Calculated properties

tetragonal KInSe₂ (P-4m2)
functional: PBEsol
remark: doubtful
static εr: 8.1

monoclinic SrSnO₂ (P2₁/m), +2.25% shear deformation between [001] and [010]
functional: PET-OMAD-S (machine-learned potential)
strain energy per atom: 0.968 meV/atom
τ: 0.679 GPa

trigonal NbMoS₄ (P-3m1)
functional: r2SCAN+rVV10
remark: doubtful
density of states within about 0.4 eV of the Fermi energy: 0.335 states/eV per atom

monoclinic V₂CrTa₃C₆ (C2/m)
functional: PBEsol
d_min(Cr–first shell): 2.096 Å
largest Cr–ligand distance in the first coordination shell: 2.096 Å